First-principles data

compound  symmetry  system  lab value  theory  result
AuNi  Pm-3m  -  -  DFT (r2SCAN)  calculated VBM–CBM gap 0.0 eV
In7NAs6  R3m  -  -  DFT (r2SCAN)  calculated VBM–CBM gap 0.0 eV
Ca5Bi2O2  P4/mmm  +3.6% biaxial strain in the (001) plane  -  hybrid DFT (HSE06)  calculated VBM–CBM gap 1.6 eV
Al3Ga4As7  R3  -  -  DFT (r2SCAN)  volume 23 A^3/atom
Mo4Cr3WMn4Ga4  P-43m  -  -  DFT (PBEsol)  density of states within about 0.4 eV of the Fermi energy 0.814 states/eV per atom; spin polarisation of the electronic states near the Fermi level -43.86 %; largest atomic spin magnetic moment 1.298 μ_B
WN  P63mc  -0.8% (0001) biaxial strain  -  DFT (PBEsol)  density of states within about 0.4 eV of the Fermi energy 0.402 states/eV per atom; mean in-plane stress (negative in compression) -5.263 GPa
beta-SnSe  -  -  SnSe (orthorhombic distorted rock salt, Pnma): density 6.18 g/cm³ (300 K)  r2SCAN+rVV10  a-axis length 4.247 Å; b 11.79 Å; c-axis lattice parameter 4.226 Å; density ρ 6.203 g/cm³; mean nearest-neighbour distance 2.703 Å; distance from selenium to the closest atom in its first coordination shell 2.703 Å
ordered Sc3As2Te0.5S0.5  C2/m  +2% strain along [001], no Poisson relaxation  -  DFT (r2SCAN)  mean nearest-neighbour distance 2.689 Å; distance from arsenic to the closest atom in its first coordination shell 2.667 Å; largest As–ligand distance in the first coordination shell 2.797 Å